First-principles data

crystal	space group	system	functional	remark	result	measured
ReVSTe3	P3m1, no. 156	-	PBE+D3(BJ)	-	density of states within about 0.2 eV of the Fermi level 0.846 states/eV per atom	-
CoTi	Pm-3m, no. 221	+1.5% biaxial strain in the (001) plane, other dimensions held	DFT (r2SCAN)	-	density of states within about 0.2 eV of the Fermi level 0.595 states/eV per atom; mean Fermi velocity 4.109 10⁵ m/s; spin polarisation near the Fermi level 64.20 %; largest spin moment on one atom 1.424 μB; energy relative to the unstrained cell 6.007 meV/atom; mean in-plane stress, positive in tension 5.253 GPa	-
TaMg2FeO6	Fm-3m, no. 225	-	DFT-PBE	-	density of states within about 0.2 eV of the Fermi level 0.340 states/eV per atom; spin polarisation near the Fermi level -97.43 %; largest spin moment on one atom 0.901 μB	-
tetragonal RuNb	-	at 20 GPa	DFT-PBEsol	doubtful: the average over energy may be far from the value at the Fermi level itself, and can even change the other way	density of states within about 0.2 eV of the Fermi level 1.081 states/eV per atom	-
TaRuBa2O6	Fm-3m, no. 225	+3% uniaxial strain along [001]	DFT-PBEsol	-	density of states within about 0.2 eV of the Fermi level 0.353 states/eV per atom; spin polarisation near the Fermi level -76.03 %; largest spin moment on one atom 0.735 μB; energy relative to the unstrained cell 9.328 meV/atom; uniaxial stress, positive in tension 7.761 GPa	-
WGeSi	I4mm, no. 107	+1.5% biaxial strain in the (001) plane, other dimensions held	DFT-PBEsol	-	density of states within about 0.2 eV of the Fermi level 0.148 states/eV per atom; energy relative to the unstrained cell 10.11 meV/atom; mean in-plane stress, positive in tension 7.350 GPa; mean Fermi velocity 4.554 10⁵ m/s	-
InSbTe2	I4/mcm, no. 140	on the lattice of InGaTe2	DFT-PBEsol	doubtful	density of states within about 0.2 eV of the Fermi level 0.468 states/eV per atom	-
Ge2InSbTe5	Cm, no. 8	on the lattice of Ge2BiSbTe5	DFT-PBEsol	doubtful	density of states within about 0.2 eV of the Fermi level 0.161 states/eV per atom	-
NbTi3Si2Ge2	Pmmm	-	PW91	-	density of states within about 0.2 eV of the Fermi level 0.604 states/eV per atom	-
ZrTi2TaVN5	Imm2	-4.5% uniaxial strain along [001]	DFT (LDA)	-	density of states within about 0.2 eV of the Fermi level 0.586 states/eV per atom; largest spin moment on one atom 0.000 μB	-
GaMnGe	P4/nmm, no. 129	+1% biaxial strain in the (100) plane	DFT-PBE	-	density of states within about 0.2 eV of the Fermi level 0.552 states/eV per atom; largest spin moment on one atom 2.074 μB; energy relative to the unstrained cell 0.824 meV/atom; mean in-plane stress, positive in tension 1.323 GPa	unstrained GaMnGe (Cu2Sb type, P4/nmm): ordered moment 1.66 μB (for Mn, M(I) site)
MnCo4Ni3	P-4m2	-1% uniaxial strain along [001]	DFT-PBE	-	density of states within about 0.2 eV of the Fermi level 1.013 states/eV per atom; spin polarisation near the Fermi level -49.29 %; largest spin moment on one atom 3.010 μB; energy relative to the unstrained cell 0.594 meV/atom; uniaxial stress, positive in tension -1.469 GPa	-